{"formula": "triclinic ordered Si1.5Ge0.5C", "sg": "P1, triclinic", "case": "point defect P(Si) (site 1 of 6), 1 out of 12", "xc": "vdW-DF2", "N(E) within ~0.4 eV of EF [states/eV per atom]": 0.126}
{"formula": "rhombohedral LaGaO3", "case": "point defect Mo(Ga), 1 out of 8", "xc": "r2SCAN+D3(BJ)-ATM", "net spin magnetization integrated over the cell [Bohr magnetons]": 3, "maximum spin magnetic moment on a single atom [Bohr magnetons]": 1.776}
{"formula": "AgInSe2", "sg": "Pna21", "case": "(100) surface, 7.3 Å film", "xc": "HSE06 hybrid DFT", "electron affinity [eV]": 4.30}
{"formula": "cubic Mn7CdO12", "case": "point defect V(O)[0], relative to the pure elements, supercell of 40 atoms", "xc": "r2SCAN meta-GGA", "ΔEf [eV]": 4.18}
{"formula": "CrPt4Ni3", "sg": "C2/m", "case": "Au substituting for Ni (next to 4 Ni and 8 Pt), 1 in 12", "xc": "optPBE-vdW", "N(E) within ~0.4 eV of EF [states/eV per atom]": 1.383, "DOS spin polarization near EF [%]": 4.22, "net spin magnetization integrated over the cell [Bohr magnetons]": 15.54, "maximum spin magnetic moment on a single atom [Bohr magnetons]": 2.362}
{"formula": "tetragonal Hf4SiP", "sg": "P4/mcc, tetragonal", "case": "point defect Ta(Hf), 1 out of 16", "xc": "optB86b-vdW", "N(E) within ~0.4 eV of EF [states/eV per atom]": 0.426}
{"formula": "monoclinic WTi7Si5Ge3", "sg": "Pm, monoclinic", "case": "point defect V(Ti)[0] (site 3 of 7), relative to the pure elements, supercell of 32 atoms", "xc": "GGA-PBEsol", "ΔEf [eV]": 2.11}
{"formula": "orthorhombic LaIrIn4(001)", "sg": "Pmma, orthorhombic", "case": "film thickness 14.9 Å", "xc": "r2SCAN meta-GGA", "⟨dNN⟩ [Å]": 2.838, "geometric slab thickness excluding atomic radii [Å]": 12.93, "shortest interatomic distance [Å]": 2.602}
{"formula": "tetragonal BaIr2B2(101)", "sg": "I4/mmm, tetragonal", "case": "film thickness 7.4 Å", "xc": "HSE06 hybrid DFT", "calculated E_gap [eV]": 0.00}
{"formula": "orthorhombic Cs2TaBr2Cl2I2", "sg": "Fmmm, orthorhombic", "xc": "HSE12s", "remark": "doubtful: a missing or small moment may come from starting with too little spin, or none", "calculated E_gap [eV]": 0.00}
{"formula": "hexagonal Ta2RuFe3(10-10)", "sg": "P63/mmc, hexagonal", "case": "film thickness 4.1 Å", "xc": "r2SCAN meta-GGA", "E_surf [J/m²]": 2.71}
{"formula": "monoclinic Al2Ti2GeO9", "sg": "C2/m, monoclinic", "case": "point defect P(O) (site 3 of 7), 1 out of 18", "xc": "r2SCAN+D3(BJ)", "substitution energy E_sub [eV]": 4.89}
{"formula": "Bi3AsSe3", "sg": "P21/m", "case": "(010) surface, 8.4 Å film", "xc": "HSE06 hybrid DFT", "calculated E_gap [eV]": 0.95}
{"formula": "trigonal SrMg2As2(10-11)", "sg": "P-3m1, trigonal", "case": "film thickness 13.5 Å", "xc": "DFT-LDA", "electron affinity [eV]": 2.32}
{"formula": "hexagonal ZrCu3(0001)", "sg": "P63/mmc, hexagonal", "case": "film thickness 8.4 Å", "xc": "GAM", "work function φ [eV]": 3.99}
{"formula": "tetragonal HfIn2(001)", "sg": "I41/amd, tetragonal", "case": "film thickness 13.4 Å", "xc": "r2SCAN meta-GGA", "calculated E_gap [eV]": 0.00}
{"formula": "AlB2-type TaB2", "case": "point defect Nb(Ta), 1 out of 8", "xc": "GGA-PBEsol", "N(E) within ~0.4 eV of EF [states/eV per atom]": 0.309}
{"formula": "hexagonal MnFe2Co(11-20)", "sg": "P-6m2, hexagonal", "case": "film thickness 7.3 Å", "xc": "SevenNet-l3i5 (machine-learned potential)", "E_surf [J/m²]": 2.98}
{"formula": "orthorhombic ordered Hg0.2Zn0.8S0.2Te0.8", "sg": "F222, orthorhombic", "xc": "r2SCAN meta-GGA", "optical transition energy (median) [eV]": 4.618}
{"formula": "monoclinic CsTiTeSe", "sg": "Cc, monoclinic", "xc": "r2SCAN meta-GGA", "mean atomic volume [Å³ per atom]": 39.7}
{"formula": "tetragonal YRh2B2C(100)", "sg": "I4/mmm, tetragonal", "case": "film thickness 3.7 Å", "xc": "HSEsol", "work function φ [eV]": 4.16}
{"formula": "hexagonal NpCl3(0001)", "sg": "P63/m, hexagonal", "case": "film thickness 8.4 Å", "xc": "HSEsol", "ionisation energy [eV]": 6.10}
{"formula": "trigonal Li3TbBi2", "sg": "P-3m1, trigonal", "xc": "GGA-PBEsol", "ΔHf [eV per atom]": -0.72}
{"formula": "monoclinic Ag7AuGa2Sb", "sg": "Cm, monoclinic", "xc": "MACE-MPA-0 (machine-learned potential)", "GH [GPa]": 14.34, "Young's modulus E in the Hill approximation [GPa]": 40.37, "largest normal-mode wavenumber at the simulation cell's Brillouin-zone center [cm-1]": 136.4, "energy relative to the composition-weighted average of Au8Ga2Sb and Ag8Ga2Sb in their C2/m forms [meV atom⁻¹]": -11.96, "Poisson's ratio (Voigt–Reuss–Hill average)": 0.407, "isotropic aggregate VP [km/s]": 3.043}